DFT results

1. rutile SnO2, Ga–vacancy complex (Ga_Sn–Va_O), charge +2, spin 1/2, about Cs symmetry, nucleus: O with 1 Ga at 1.96 Å and 2 Sn at 2.11 Å, 2.74 Å from the atom with the most spin, mean of 2 alike: HSE isotropic ¹⁷O hyperfine coupling a -4.62 MHz, axial ¹⁷O hyperfine coupling b (A∥ = a + 2b) -5.59 MHz, quadrupole coupling eQVzz/h of ¹⁷O 6.52 MHz, field-gradient asymmetry η 0.31, net spin on the atom (in its Voronoi cell) 0.029 electrons, net s spin on the atom (in its PAW sphere) 0.001 electrons
2. Al(111) (clean), band of the antisymmetric Ru-C stretch of CH bonded to two C and Ru (mixed with the skeletal bend at CH bonded to two C and Ru; 2 modes per cell) at the reacting site after the step RuCp2 → Ru(C5H5)* + C5H5*, simulation cell of 1.1 nm²: GGA-PBEsol (remark: not checked against measurements; the product may have lower forms) infrared intensity (per cell, field normal to the surface) 0.1 km/mol
3. reaction Co(EtCp)2* → Co(EtCp)* + (EtCp)* on Si-terminated CoSi2(111) precovered with 8.1 H per nm², A = 1.49 nm²: r²SCAN+rVV10//rev-vdW-DF2 (remark: the same calculation in rev-vdW-DF2 missed its lab check on clean surfaces' barriers; the layer has a lower arrangement that the search missed; any barrier to entering the layer is left out; the saddle is mainly another motion than the bond's breaking) energy of the transition state relative to the gas-phase reactant -0.07 eV
4. otherwise uncovered (10-10) surface of GaN, reaction NH3(g) + CH3* → NH2* + CH4(g) (exchange with a surface group; the molecule's H atom bonds to the surface group's C atom, and the rest of the molecule stays on the surface) at a surface In atom next to N, H on an adjacent N, 1.32 nm² surface cell: r²SCAN+rVV10 zero-point correction to the activation barrier (from the adsorbed state) -0.15 eV, zero-point correction to the transition-state energy (relative to the separated reactants) -0.02 eV, zero-point correction to the adsorption energy before reaction 0.13 eV, zero-point correction to the reaction energy (from the separated reactants to the separated products) 0.05 eV
5. product complex of the gas-phase protolysis Ti(N(CH3)2)2Cl2 + CH3OH → Ti(N(CH3)2)(CH3O)Cl2 + HN(CH3)2, singlet state: r²SCAN-D4//ωB97X-D3(BJ) (remark: not checked against measurements) enthalpy at 298 K relative to the separated reactants -113.1 kJ/mol
6. 4H-SiC [P63mc], Mg on Si's site next to Sc on Si's site, in its lowest form at each charge: HSE (remark: the spin is unsure; its two charges lie on unlike sites or axes; not checked against measurements) transition level above valence band (+1/0) 0.16 eV, pressure coefficient of the transition level's height above the valence band (+1/0) 1 meV/GPa, pressure coefficient of the transition level's depth below the conduction band (+1/0) 2 meV/GPa
7. the gas-phase ligand exchange PtH2(MeCp)(CH3) + BH3 → PtH3(MeCp) + BH2CH3: transition-state theory with Eckart tunneling on ωB97M-V//ωB97X-D3(BJ) (remark: not checked against measurements) log10 of the rate constant in cm³ molecule⁻¹ s⁻¹ (100 °C, high-pressure limit) -23.3, log10 of the rate constant in cm³ molecule⁻¹ s⁻¹ (200 °C, high-pressure limit) -21.2, log10 of the rate constant in cm³ molecule⁻¹ s⁻¹ (300 °C, high-pressure limit) -19.8, log10 of the rate constant in cm³ molecule⁻¹ s⁻¹ (400 °C, high-pressure limit) -18.8
8. gas-phase oxidative addition Ru(chd)(CO)2 + HF → RuH(chd)F(CO)2, chd: 1,3-cyclohexadiene: PBE0-D3(BJ)//ωB97X-D3(BJ) (remark: the same calculation in ωB97M-V missed its lab check on transition metals' reaction enthalpies) reaction enthalpy at 298 K -16.9 kJ/mol
9. amorphous In-Ga-Zn oxide (In:Ga:Zn = 10:1:1), In atom (bonded to 6 O at 2.11 to 2.33 Å), defect-free, quenched sample 7: r²SCAN (remark: such values missed their lab check, which had only other elements; a learned potential made the glass) quadrupole coupling C_Q of ¹¹⁵In 59 MHz, field-gradient asymmetry η 0.42
10. (10-10)-oriented AlN whose outermost Al atoms each carry one OH and whose outermost N atoms each carry one H, Si atom (in Cl5Si2; bonded to 3 Cl and Si) of the adsorbed product of the step O-H* + Si2Cl6 → O-Si(SiCl3)Cl2* + HCl (SiCl3 = trichlorosilyl), at a coverage of 1.08/nm²: r²SCAN ΔSCF on r²SCAN+rVV10 geometries (remark: not checked against measurements; the surface is metastable, as it has a lower form; the product may have lower forms) core-level Si 2p3/2 binding-energy shift (relative to Si bonded to 3 Cl and Si in gaseous Si2Cl6) -1.41 eV, initial-state part of the Si 2p3/2 shift (relative to Si bonded to 3 Cl and Si in gaseous Si2Cl6) -0.54 eV, final-state (screening) part of the Si 2p3/2 shift (relative to Si bonded to 3 Cl and Si in gaseous Si2Cl6) -0.87 eV
11. a shorted capacitor of tetragonal (P4mm) PbTiO3 (001) between Cr(001) electrodes, 16 cation planes thick, ending in TiO2 below and PbO above, bcc Cr strained to fit the film, abrupt single-domain model, polarized away from the top interface: r²SCAN+rVV10 (remark: not checked against measurements; sensitive to the k-mesh; carriers spilled into the film in r2SCAN+rVV10, so barriers and fields reflect a pinned band edge, not the interface) out-of-plane electric field in the film (negative if it opposes the polarization) -0.2 MV/cm
12. hydrogen-terminated silicon (100) 2×1 surface with one hydrogen atom on every dimer atom, ordered monolayer of the alkene C9H10 (Si-H* + R-CH=CH2 → Si-CH2CH2R*, R = benzyl), 2-molecule cell, 3.38 molecules/nm²: rev-vdW-DF2 (remark: this kind of calculation missed its lab check; such tilts were far too large) mean tilt of the tails from the surface normal 54 degrees
13. a 6-atom Mg cluster on monolayer 1T-HfS2, unreacted with the surface: rev-vdW-DF2 (remark: the same calculation in r2SCAN+rVV10 missed its lab check; the flat form isn't level) energy of the heaped or upright form less the flat-lying form -0.56 eV
14. amorphous In-Ga-Zn-O (In:Ga:Zn = 3:1:1), metal with a share of the trapped electrons at an O vacancy holding one H (charge -1; with two electrons trapped on metals): LAK on r²SCAN geometries (remark: such values missed their lab check, which had only other elements; a learned potential made the glass; most sites may ionize in a larger cell; some sites include a lasting rearrangement of the glass; most sites are probably less stable than at charge +1) size of the quadrupole coupling C_Q of ¹¹⁵In (mean over the 3 sites where it's bonded to 5 O) 143 MHz
15. surface reaction RhCl(CO)2(ads) → RhCl(CO)(ads) + CO(ads) on C2H5-covered Rh(111) (5.0 C2H5 per nm²), A = 1.01 nm²: rev-vdW-DF2 (remark: the saddle has no imaginary mode on a rigid slab) Rh-O distance in the transition state (breaking bond) 2.40 Å, net Bader charge on the adsorbate in the transition state -0.78 e, zero-point correction to the forward barrier -0.03 eV
16. ZnO (space group P63mc) with 1.39% I occupancy of the O sites (5.9×10²⁰ I atoms per cm³), periodic dopants in the neutral charge state, lattice vectors of the r2SCAN-relaxed undoped host, spin-orbit effects omitted: LAK on r²SCAN geometries (remark: not checked against measurements) dopant scattering potential for electrons (rms matrix element times cell volume, between states 0.40 Å⁻¹ apart and 0.54 eV from the band edge) 80 eV Å³